DFT results

GFN1-xTB (tight binding) predicts that ordered AlP0.5As0.5 [R-3m] has a min. optical phonon freq. at Γ (imag. as negative) of 85.30 1/cm.
SevenNet-0 (machine-learned potential) gives CdS2Sn [P4/mmm] (constrained to the CdPbS2 lattice) a min. optical phonon freq. at Γ (imag. as negative) of -107.7 1/cm.
GGA-PBEsol predicts that LaSbO4 [I41/a] has a min. optical phonon freq. at Γ (imag. as negative) of 75.91 1/cm, a ⟨ε_∞⟩ of 4.509, a static refractive index n(0) averaged over directions of 2.123 and an extraordinary minus ordinary refractive index of -0.018.
WC gives KBeSb [P63/mmc] a min. optical phonon freq. at Γ (imag. as negative) of 45.71 1/cm.
r2SCAN+D3(BJ) gives beta-AuSe (+1.5% strain along [001], no Poisson relaxation) a min. optical phonon freq. at Γ (imag. as negative) of 53.10 1/cm.
r²SCAN gives MgTi2O5 [Cmcm] a min. optical phonon freq. at Γ (imag. as negative) of 86.64 1/cm.
SOGGA predicts that ordered HgS0.2Se0.2Te0.6 [R3m] (uniaxially strained by -1% along [0001]) has a min. optical phonon freq. at Γ (imag. as negative) of 14.17 1/cm.
r²SCAN predicts that CoNi2PtSi2 [P4mm] (constrained to the PtPdNi2Si2 lattice) has a min. optical phonon freq. at Γ (imag. as negative) of 87.62 1/cm.
HSE predicts that Rb4SSe [P4/mmm] has a min. optical phonon freq. at Γ (imag. as negative) of 45.83 1/cm.
PET-OMat-S (machine-learned potential) gives P2Ru2Yb [I4/mmm] a min. optical phonon freq. at Γ (imag. as negative) of 101.1 1/cm.
vdW-DF2 predicts that LiScSe4Zn2 [I-42m] has a min. optical phonon freq. at Γ (imag. as negative) of 67.74 1/cm.
GGA-PBEsol gives Al2CaO4 [P2_1/m] (uniaxially strained by -1.2% along [100]) a min. optical phonon freq. at Γ (imag. as negative) of 155.9 1/cm, a ⟨ε_∞⟩ of 3.308 and a static refractive index n(0) averaged over directions of 1.819. As measured, unstrained Al2CaO4 (P21/c) has a refractive index of 1.643 (at 589 nm).
MACE-MPA-0 (machine-learned potential) gives Nb3Mo3Al2 [Pmm2] a min. optical phonon freq. at Γ (imag. as negative) of 105.3 1/cm.
GGA-PBEsol predicts that K2TaBiO6 [Fm-3m] has a min. optical phonon freq. at Γ (imag. as negative) of 67.55 1/cm and an extraordinary minus ordinary refractive index of 0.000.
GGA-PBEsol predicts that Pt2Ta [Cmcm] (uniaxially strained by +1.5% along [100]) has a min. optical phonon freq. at Γ (imag. as negative) of 58.49 1/cm.
HISS predicts that BiO2Y2 [I4/mmm] (uniaxially strained by +4.5% along [100]) has a min. optical phonon freq. at Γ (imag. as negative) of 55.32 1/cm.
PET-OMat-S (machine-learned potential) gives LaMgP2Pt2 [P-3m1] a min. optical phonon freq. at Γ (imag. as negative) of 55.63 1/cm.
BEEF-vdW predicts that CSe2TaV [P3m1] has a min. optical phonon freq. at Γ (imag. as negative) of 101.4 1/cm.
GGA-PBEsol gives Cd3GeN [Pm-3m] a min. optical phonon freq. at Γ (imag. as negative) of -33.97 1/cm.
LDA predicts that orthorhombic S2Si (uniaxially strained by -1.5% along [100]) (remark: doubtful: it relaxed to a cell whose proportions differ from the given one's by over 8%) has a min. optical phonon freq. at Γ (imag. as negative) of 85.14 1/cm.
GGA-PBEsol gives BiIn4Sb3 [P-43m] a min. optical phonon freq. at Γ (imag. as negative) of 29.38 1/cm.
GGA-PBEsol gives AgAuNb10 [C2/m] a min. optical phonon freq. at Γ (imag. as negative) of 34.10 1/cm.
r²SCAN predicts that TlPF6 [R-3m] (+0.8% biaxial strain in the (0001) plane) has a min. optical phonon freq. at Γ (imag. as negative) of -37.14 1/cm, a ⟨ε_∞⟩ of 2.207, a static refractive index n(0) averaged over directions of 1.486 and an extraordinary minus ordinary refractive index of 0.032.
SevenNet-l3i5 (machine-learned potential) predicts that Mo3Nb3Pt2 [R32] has a min. optical phonon freq. at Γ (imag. as negative) of 75.12 1/cm.
GGA-PBEsol gives BiLaO6Zr [P312] a min. optical phonon freq. at Γ (imag. as negative) of 74.41 1/cm.
MACE-MPA-0 (machine-learned potential) predicts that MgOSc2 [R-3m] has a min. optical phonon freq. at Γ (imag. as negative) of 136.1 1/cm.
SevenNet-l3i5 (machine-learned potential) predicts that Al4Sb3Se [Pmm2] has a min. optical phonon freq. at Γ (imag. as negative) of -47.57 1/cm.
SevenNet-0 (machine-learned potential) predicts that Sc3Se2S [Immm] (+2% uniaxial strain along [001], other dimensions held) has a min. optical phonon freq. at Γ (imag. as negative) of 75.29 1/cm.
PET-OMAD-S (machine-learned potential) gives BaCd2LaZn2 [P-3m1] a min. optical phonon freq. at Γ (imag. as negative) of 51.45 1/cm.
r²SCAN gives AlNbW10 [P-1] a min. optical phonon freq. at Γ (imag. as negative) of 131.2 1/cm.
GGA-PBEsol predicts that AlCuNb [P4/nmm] has a min. optical phonon freq. at Γ (imag. as negative) of 102.1 1/cm.
HSE gives F8LaLi5 [I-4m2] a min. optical phonon freq. at Γ (imag. as negative) of -41.74 1/cm.